Simulation summary

When RbLi2BiBr3Cl3 (P1) (-1% biaxial strain in the (100) plane) is calculated with HISS, the calculated bandgap energy is 4.81 eV. When ZrTi2Al4 (I4/mmm) is calculated with PET-OMAD-S (machine-learned potential), the Voigt–Reuss–Hill shear modulus is 63.54 GPa, the isotropic Young's modulus in the Voigt–Reuss–Hill (VRH) scheme is 157.5 GPa, the stiffness matrix element C11 is 185.5 GPa, the stiffness matrix element C12 is 81.88 GPa, the stiffness matrix element C13 is 63.39 GPa and the stiffness matrix element C33 is 135.3 GPa. We ran HSE06 on two-layer pseudowollastonite (CaSiO3) (C2/c) and found that its calculated direct band gap is 6.511 eV. When HfNi5 (Cmmm) (-3% biaxial strain in the (100) plane) is calculated with r²SCAN+SOC (remark: doubtful: the average over energy may be far from the value at the Fermi level itself, and can even change the other way), the electronic density of states near the Fermi level (within about 0.2 eV) is 0.942 states/eV per atom.